Simulation summary

At the r²SCAN level, B_i at the (111) twin boundary in MnP-type NiSi (area per solute atom of 1.14 nm²) (remark: not checked against measurements) shows a segregation energy from an interstitial site in bulk NiSi (negative if bound) (most stable site) of -1.77 eV.